Computed values

When conduction electrons in orthorhombic HgBeS2 [Pna21] is calculated with r2SCAN+SOC, the Seebeck coefficient at 900 K and a carrier concentration of 1e+18 cm⁻³ is -474 μV K⁻¹, the Seebeck coefficient at 900 K and a carrier concentration of 1e+19 cm⁻³ is -280 μV K⁻¹ and the Seebeck coefficient at 900 K and a carrier concentration of 1e+20 cm⁻³ is -118 μV K⁻¹.

When conduction electrons in monoclinic Cu2HgSiTeS3 [Cm] is calculated with r2SCAN+SOC (remark: The undoped crystal's own electrons and holes change the coefficient by 10 μV/K or more up to 10¹⁸ per cm³ at 600 K and up to 10¹⁹ at 900 K, and the second set's often at heavier doping and lower temperature too. Those values hang on the gap, and on giving electrons and holes the same relaxation time. r2SCAN usually makes a gap too narrow. HSE06 gives these bands a gap of 1.21 eV), the Seebeck coefficient at 900 K and a carrier concentration of 1e+18 cm⁻³ is -218 μV K⁻¹, the Seebeck coefficient at 900 K and a carrier concentration of 1e+19 cm⁻³ is -284 μV K⁻¹ and the Seebeck coefficient at 900 K and a carrier concentration of 1e+20 cm⁻³ is -162 μV K⁻¹.

We ran r2SCAN+rVV10 on orthorhombic SrLaAgTe3 [Cmcm] and found that its axial strain ε_a (%) at a volume strain of 1% is 0.26, its Δb/b (%) per 1% ΔV/V is 0.36 and its linear strain along c (%) per 1% increase in volume is 0.38.

When rhombohedral Mg2CrV3O8 [R-3] is calculated with r2SCAN+U, the specific heat at constant volume at 298 K is 0.664 J/g·K.

We ran HSE06+SOC on luzonite-type In0.75Ga0.25As [P-43m] and found that its intrinsic conductivity normalised by the relaxation time τ at 300 K is 0.00012 ×10¹⁸ per Ω m s, its intrinsic conductivity normalised by the relaxation time τ at 600 K is 0.032 ×10¹⁸ per Ω m s and its intrinsic conductivity normalised by the relaxation time τ at 900 K is 0.25 ×10¹⁸ per Ω m s.

When tetragonal PrPt3B [P4mm] is calculated with r2SCAN meta-GGA (remark: without LO-TO splitting), the highest optical phonon frequency at Γ is 562 1/cm.

We ran r2SCAN meta-GGA on Mg2ZnP2 [P3m1] (remark: without LO-TO splitting) and found that its highest optical phonon frequency at Γ is 363 1/cm.

When tetragonal BaMg2Pb2 [P4/nmm] is calculated with r2SCAN+SOC (remark: The undoped crystal's own electrons and holes change the coefficient by 10 μV/K or more up to 10²¹ per cm³ at 300 K, up to 10²¹ at 600 K and up to 10²¹ at 900 K, and the second set's often at heavier doping and lower temperature too. Those values, of which some even have their sign reversed, hang on the overlap, and on giving electrons and holes the same relaxation time. r2SCAN can close a real gap. HSE06 gives these bands no gap), the undoped Seebeck coefficient at 300 K in the density-of-states scattering model is -39 μV K⁻¹, the undoped Seebeck coefficient at 600 K in the density-of-states scattering model is -58 μV K⁻¹ and the undoped Seebeck coefficient at 900 K in the density-of-states scattering model is -70 μV K⁻¹.

When monoclinic LaInGeS4 [P21] is calculated with r2SCAN and r2SCAN+rVV10, the highest infrared-active longitudinal optical mode frequency is 417 1/cm.

When rhombohedral Cu3Cr8SnS16 [R3m] (T = 300 K) is calculated with r2SCAN meta-GGA, the median free path ℓ of the phonons that carry heat is 130 nm, the median phonon group velocity (heat-carrying modes) is 3.0 km/s and the median phonon scattering time for heat-carrying modes is 38 ps.

When rhombohedral Ga7Te10 [R32] is calculated with r2SCAN+SOC (remark: The undoped crystal's own electrons and holes change the coefficient by 10 μV/K or more up to 10¹⁹ per cm³ at 900 K, and the second set's often at heavier doping and lower temperature too. Those values hang on the gap, and on giving electrons and holes the same relaxation time. r2SCAN usually makes a gap too narrow. In the DFT code and without spin-orbit coupling, HSE06 gives these bands a gap of 1.58 eV), the S (undoped, 600 K) is -314 μV K⁻¹ and the S (undoped, 900 K) is -243 μV K⁻¹.

We ran r2SCAN meta-GGA on orthorhombic Ga3PSe3 [Pmn21] (T = 300 K) and found that its κ-weighted median phonon group velocity for transport along the most conductive direction is 1.6 km/s and its median phonon scattering time for heat-carrying modes in the direction of best heat conduction is 23 ps.